DFT results

4H-SiC, beryllium replacing silicon neighboring magnesium replacing silicon (Be_Si–Mg_Si), Si(h)–Si(h) pair, M = 1 μB (q = -1), M = 0 μB (q = -2), metastable at q = -2 by HSE06 (remark: the spin is unsure; such values missed their lab check) -> Franck–Condon shift d_FC in charge state -1, from the geometry of charge state -2 0.35 eV, electron–phonon coupling strength (Huang–Rhys factor) in charge state -1, from the geometry of charge state -2 5.2, 1D effective phonon energy ħΩ, charge -1, -1/-2 CCD 57 meV, Franck–Condon shift d_FC in charge state -2, from the geometry of charge state -1 0.41 eV, electron–phonon coupling strength (Huang–Rhys factor) in charge state -2, from the geometry of charge state -1 5.8, 1D effective phonon energy ħΩ, charge -2, -1/-2 CCD 64 meV
rock-salt MgO with 1 Al for Mg and 1 Li for Mg in 16 formula units, lowest arrangement found, stress-free, space group I4/mmm, pseudocubic axes a ≤ b ≤ c by LDA (remark: the same calculation in r2SCAN+rVV10 missed its lab check) -> soft-mode frequency along the a axis 383 cm^-1, frequency of the soft mode polarized along b 383 cm^-1, soft-mode frequency ω_s in the c direction 221 cm^-1, fractional soft-mode contribution to ε_ion along a 0.24, fractional soft-mode contribution to ε_ion along b 0.24, fractional soft-mode contribution to ε_ion along c 0.18
oxygen vacancy in amorphous In–Ga–Zn–O (In:Ga:Zn = 5:1:3), number of atoms: 168, sample index: 2 by r2SCAN (remark: a learned potential made the glass; not checked against measurements) -> mean energy over all O sites relative to the most stable form found, charge +2, each only locally relaxed 1.68 eV
rhombohedral LaAlO3 [R-3c, no. 167], hafnium replacing aluminum neighboring a missing oxygen atom (Hf_Al–v_O), charge-state-specific ground-state geometry by r2SCAN (remark: rough, as the host's stress is far from linear; the supercell may bias an open shell's anisotropy; not checked against measurements) -> P_min (q = 0), lowest principal value of the elastic dipole tensor P_ij (P > 0 for expansion) 12.2 eV, intermediate eigenvalue of the elastic dipole tensor in charge state 0 (positive for lattice expansion) 14.4 eV, P_1 in the 0 charge state (elastic dipole principal values ordered P_1 ≥ P_2 ≥ P_3, positive for dilatation of the crystal) 19.5 eV